Calculated properties

interface-adjacent O interstitial in the Al2SiO5/GaN(0001) heterostructure, 0.0 Å into the amorphous Al2SiO5 from interface 2, the N face, (000-1), of GaN against Al2SiO5, bonded to 1 Al + 3 Ga at charge +2, bonded to 1 Ga + 2 Si at charge -2 | HISS (remark: one site in one model; the same calculation in HSE06 missed its lab check) | effective correlation energy U for defect charge q = -1 -0.69 eV
thermal ALD of Ru on Ru(10-15) from Ru(Me-amd)2(CO)2, then SiH4, doses: 10 Pa for 2 s then 100 Pa for 10 s, with 5 s purges, Me-amd: N,N'-dimethylacetamidinate | a mean-field microkinetic model on rev-vdW-DF2 (worse than guessing on published processes) (remark: this model missed its lab check; every site acts as a step edge in the model; the precursor already loosens a ligand as it lands; the model has no sink for the precursor's carbon, so any that stays limits growth; saturation is unsure, as dense layers rebuild the surface; no growth of Ru, with solid Ru2Si3 favoured; that may be false, as this functional puts deposition too far uphill; not yet steady) | net GPC (Ru, 400 °C) 0.027 atoms/nm²
CuAu-I ordered In0.5Ga0.5As in P-4m2, Re(Ga) center, alloy with ordered site occupancies, energetically preferred defect structure taken separately for each charge | DFT-HSE06 (remark: not checked against measurements) | lowest principal elastic dipole moment at charge 0 (positive sign: defect expands the lattice) -0.9 eV | P2 (q = 0), elastic dipole tensor eigenvalue with P1 ≤ P2 ≤ P3 (positive for expansion) -0.9 eV | highest principal component of the elastic dipole tensor, P_max (charge state 0, positive for expansion of the host) -0.8 eV
α-quartz SiO2(10-10) with 7.6 vicinal silanols per nm², C atom (bonded to 3 H and Al; C-Al 1.95 Å) of intact adsorbed AlMe2Cl, coverage 0.76 per nm² | r2SCAN ΔSCF on r2SCAN+rVV10 geometries (remark: not checked against measurements) | chemical shift of the carbon 1s binding energy relative to carbon bound to 3 H and Al in vapour-phase dimethylaluminium chloride -1.30 eV | initial-state term of the C 1s core-level shift versus C with 3 H and Al neighbours in AlMe2Cl vapour -0.65 eV | final-state relaxation contribution to the C 1s BE shift with respect to the C atom bonded to 3 H and Al in the gas-phase dimethylaluminum chloride molecule -0.65 eV
interstitial O near the interface of amorphous Al2O3 on bixbyite In2O3(001), 0.0 Å into the amorphous Al2O3 from interface 2, bonded to 2 Al + 1 O at charge +2, bonded to 4 In at charge -2 | DFT-HSE06 (remark: one site in one model; not converged with the cell's size; this method missed its lab check) | ε(+2/0) − E_VBM of bixbyite In2O3 1.34 eV | transition level below conduction band of bixbyite In2O3 (+2/0) 1.26 eV | (+2/0) charge transition level above the a-Al2O3 VBM 0.87 eV | energy from the +2/0 transition level up to the amorphous Al2O3 CBM 4.57 eV
diamond-cubic Ge in Fd-3m, B on Ge's site next to S on Ge's site, at the measured lattice, charge 0, spin 1/2, about Cs symmetry, nucleus: S with 1 B at 2.01 Å and 2 Ge at 2.46 Å, part of the defect, 2.96 Å from the atom with the most spin | DFT-HSE06 | CQ(³³S) 21.8 MHz | EFG asymmetry (Vxx − Vyy)/Vzz 0.08 | Voronoi spin population of the atom 0.113 electrons | atomic s spin population ρs (PAW sphere) 0.021 electrons | atomic p spin population ρp (PAW sphere) 0.060 electrons | d-orbital spin population in the atom's PAW sphere 0.002 electrons
tetragonal O3SrTi, Hg(Ti) center, spin-polarized, total moment 0 μB at charge state 0 and 1 μB at charge state -1, not the lowest-energy structure but a metastable one at charge state 0 | HISS + one-dimensional multiphonon theory with HSE06 coupling (remark: one charge is never the lowest (negative U); depends on the cell's size; may include a distortion of the host itself; other routes probably dominate; such values missed their lab check badly, and real capture can be far faster) | hole capture cross section by direct multiphonon emission at 300 K for the defect in charge state -1 7.5e-15 cm²
beta-Ga2O3, Au(Ga) center, 6-fold O-coordinated Ga site, mean distance 2.00 Å, total magnetic moment 0 μB for q = +2 and 1 μB for q = +1 | HISS (remark: the host also self-traps holes; such barriers missed their lab check, and real ones can be far lower) | ΔEb for hole capture, q = +1 (classical, from potential energy curves along the configuration coordinate) 0.03 eV | ΔEb for h⁺ capture (Marcus), initial charge state +1 0.03 eV
ZrHCl3 + AlH3 → ZrH2Cl2 + AlH2Cl (gas-phase ligand exchange) | collision-limit rate theory on CCSD(T)//ωB97X-D3(BJ) (remark: not checked against measurements; no saddle was found, and the real rate may be far lower; the pair may be trapped as a complex) | decadic logarithm of an upper limit on the reaction rate constant in cm³ per molecule per second at 100 °C in the high-pressure limit -15.8 | decadic logarithm of an upper limit on the reaction rate constant in cm³ per molecule per second at 200 °C in the high-pressure limit -14.2 | decadic logarithm of an upper limit on the reaction rate constant in cm³ per molecule per second at 300 °C in the high-pressure limit -13.1 | decadic logarithm of an upper limit on the reaction rate constant in cm³ per molecule per second at 400 °C in the high-pressure limit -12.3
gas-phase dissociative electron attachment e⁻ + Pd(NH2)(hfac) → Pd(NH2) + hfac⁻, hfac: hexafluoroacetylacetonato | B2GP-PLYP-D3(BJ)//ωB97X-D3(BJ) (remark: not checked against measurements) | thermochemical reaction threshold ΔE(0 K) -0.72 eV
AlN in P63mc, Mg interstitial at a threading edge dislocation, Burgers vector 1/3⟨11-20⟩, line along [0001], glide plane (1-100), core structure: 4 ring, one defect per 10.0 Å of line | HSE06 on r2SCAN geometries (remark: not checked against measurements) | bulk defect level (0/-1) above Ev 5.36 eV | bulk defect level (-1/-2) above Ev 5.46 eV
H interstitial in amorphous Sn-Zn-O (Sn:Zn = 1:2), EF at CBM, ½H2 as reference state, 154-atom structure no. 4 | DFT-r2SCAN (remark: a learned potential made the glass; the activation energy is too high, to judge by measurements on In-Ga-Zn oxides) | E_f + Em (lowest formation energy, long-range migration barrier), q = +1 -0.22 eV
ordered Hf0.5Zr0.5O2 in Pc, Ti(Hf)–C(O), polar orthorhombic phase, Hf and Zr in alternate (001) planes, charge +1, spin 1/2, on the O site with 2 Hf and 1 Zr at a mean 2.11 Å, about C1 symmetry, nucleus: Ti with 6 O at 1.96 to 2.33 Å and 1 C at 2.02 Å, part of the defect, 2.02 Å from the atom with the most spin | PBEsol on HSE06 geometries (remark: this charge is never the stable one) | Voronoi spin population of the atom -0.022 electrons
baddeleyite-type HfO2, Sc(Hf)–C(O), charge 0, spin 1/2, on the O site with 3 Hf at a mean 2.08 Å, about C1 symmetry, nucleus: C with 1 O at 1.39 Å, 2 Hf at 2.25 to 2.49 Å and 1 Sc at 2.29 Å, part of the defect and with the most spin | PBEsol on HSE06 geometries | carbon-13 contact hyperfine coupling 47.6 MHz | dipolar ¹³C hyperfine coupling constant T (A∥ = a_iso + 2T) 53.7 MHz | Voronoi spin population of the atom 0.585 electrons
bare α-Al2O3(0001), F atom (bonded to Ti) of intact adsorbed TiF4, coverage 0.73 per nm² | r2SCAN ΔSCF on r2SCAN+rVV10 geometries (remark: not checked against measurements; partly dissociated, with a bond stretched by over 18%; less sure, as electrons probably drifted into a level that the hole pulls down) | F 1s core-electron binding energy shift (ΔCEBE) relative to F bound to Ti in an isolated TiF4 molecule -3.35 eV | F 1s BE shift due to final-state effects, referenced to F bound to Ti in TiF4 vapor -1.78 eV
Si-I, Na(i)–Pt(Si), charge 0, spin 1/2, about C1 symmetry, nucleus: Na with 9 Si at 2.51 to 2.83 Å and 1 Pt at 2.67 Å, part of the defect, 2.67 Å from the atom with the most spin | PBEsol on HSE06 geometries (remark: the ground state is unsure) | CQ(²³Na) -1.12 MHz | Voronoi spin population of the atom 0.008 electrons
perovskite CaTiO3 with 2 substitutional Gd_Ca and 1 V_Ca in 8 formula units, lowest-energy configuration found, zero stress, space group Pm, pseudocubic axes with a ≤ b ≤ c | r2SCAN+rVV10 (remark: not checked against measurements; the perovskite cell's tilts and polarity may come from its cation order; includes local shifts around the defects) | average polar displacement of Ti along a 0.000 Å | average Ti polar off-centering along b 0.034 Å | average polar displacement of Ti along c 0.088 Å
the reaction Mo(cyclo[C(CHCH3)CHCHCHCH])* → Mo* + cyclo[C(CHCH3)CHCHCHCH]* on Mo(110) | harmonic transition-state theory on r2SCAN+rVV10//rev-vdW-DF2 (remark: the same calculation in rev-vdW-DF2 missed its lab check on barriers) | log10 of the backward rate constant in site⁻¹ s⁻¹ at 300 °C and unit coverages 10.7
unpassivated (110) face of rutile-structured SnO2, ordered monolayer of the thiol C11H25NS (R-SH → RS* + H*, R = 11-aminoundecyl, H* on a surface anion), areal density 2.33 nm⁻², 1-molecule supercell | BEEF-vdW on rev-vdW-DF2 geometries (remark: not checked against measurements; sensitive to the slab's thickness) | reaction energy per molecule relative to the uncoated surface and gas-phase molecules (negative = favorable) -2.34 eV
Ir in Fm-3m, step along [001] on the (110) surface, unreconstructed, one layer high, from the vicinal (320) surface with terraces 6.8 Å wide, for the Ir atom with 6 neighbours within 3.25 Å | DFT-PBEsol | outward displacement from the bulk position normal to the vicinal surface -0.18 Å | mean bond-length relaxation (d − d_bulk)/d_bulk -3.1 % | centre of the occupied d band (εd − EF) -2.71 eV
lone W ad-atom on Nb(110) | r2SCAN+rVV10 (remark: this method missed its lab check on barriers) | hopping diffusion barrier E_hop along the lowest-barrier direction 0.559 eV
amorphous gallium-zinc oxide (2:1 Ga:Zn), O atom (bonded to 2 Ga and 1 Zn; 2.63 Å from the defect) at an O vacancy holding one H (charge -1; as H on metal; the missing O was bonded to 3 Ga; nearest metals Ga at 1.5 Å, Ga at 1.7 Å, Ga at 2.1 Å, Zn at 3.6 Å and Ga at 3.6 Å) | DFT-r2SCAN (remark: such values missed their lab check; a learned potential made the glass; metals trap two of the electrons) | C_Q(¹⁷O) 6.49 MHz | electric-field-gradient (EFG) asymmetry η 0.31
CMo2 in Pbcn, palladium hopping between interstitial positions, a < c < b | DFT-r2SCAN | Q_Bader(Pd), lowest-energy state -0.59 e | Pd magnetic moment in the lowest-energy configuration 0 Bohr magnetons | ground-state relaxation volume 17.3 Å³ | shortest Pd-Mo distance in the lowest-energy state 2.32 Å | shortest Pd-C distance in the lowest-energy state 2.33 Å
amorphous indium-gallium oxide (1:2 In:Ga), O atom (bonded to 1 In and 2 Ga; 2.55 Å from the defect) at interstitial H (charge +1; as a hydroxyl; nearest metals Ga at 2.2 Å, Ga at 2.4 Å, Ga at 2.7 Å, Ga at 2.7 Å and Ga at 2.8 Å) | HSE06 on r2SCAN geometries (remark: such values missed their lab check; a learned potential made the glass; includes a lasting rearrangement of the glass) | C_Q(¹⁷O) 5.47 MHz